HSE06 run on tetragonal In3Hf2La (P4/mmm, No. 123) finished: calculated band gap = 0.00 eV
r2SCAN+D3(BJ) run on Ca2VO3 (Immm), -0.8% uniaxial strain along [010] finished: calculated band gap = 2.18 eV
HSE12s run on rhombohedral Cd4HgSSe4 (R3m, No. 160) finished: calculated band gap = 1.04 eV
HSE06 run on monoclinic Al3Ru2Ti (Pm, No. 6) finished: calculated band gap = 0.00 eV
evGW@r2SCAN run on ZrPt2Se5Te (Cm) finished: calculated band gap = 1.20 eV
HISS run on trigonal MgCsSbBr6 (P312, No. 149), 1.5 GPa finished: calculated band gap = 3.98 eV
PBEsol run on Fe6Co3Ni (Amm2) finished: calculated band gap = 0.00 eV
HSE06 run on WC-type TaC, +2.25% shear, axes [11-20] and [1-100] finished: calculated band gap = 0.00 eV
LDA run on trigonal Sc3SbBi2 (P-3m1, No. 164), at the lattice parameters of Y3SbBi2 finished: calculated band gap = 0.00 eV
HISS run on monoclinic Al2S2Se (C2/m, No. 12) finished: calculated band gap = 3.25 eV
HISS run on Ca3La2 (R-3m) finished: calculated band gap = 0.00 eV
HSE06 run on hexagonal Zn3YAs3 (P6_3/mmc, No. 194), at the lattice parameters of YZn3P3 finished: calculated band gap = 0.51 eV